Within PW91, tetragonal CdCoO₃ (space group P4/mmm) (initialized in the P4/mmm phase) is found to have a density of states N(E) averaged over approximately E_F ± 0.4 eV of 0.537 states/eV per atom, a spin polarisation of the electronic states near the Fermi level of -66.85 % and a max. atomic spin moment m_s of 1.731 μ_B.

Cu3CdGe4O8 (space group Pm) was studied in r2SCAN+rVV10, where its density of states N(E) averaged over approximately E_F ± 0.4 eV equals 0.416 states/eV per atom.

Within r2SCAN+rVV10, B6N5Sb (space group P-6m2) is found to have a density of states N(E) averaged over approximately E_F ± 0.4 eV of 0.095 states/eV per atom.

Within GGA-PBE, tetragonal ZrV₂H₄ (space group I4₁/a) ((110) biaxial strain, ε = +2.4%) is found to have a density of states N(E) averaged over approximately E_F ± 0.4 eV of 0.531 states/eV per atom, a strain energy per atom of 7.155 meV/atom and a mean in-plane stress (negative in compression) of 5.867 GPa.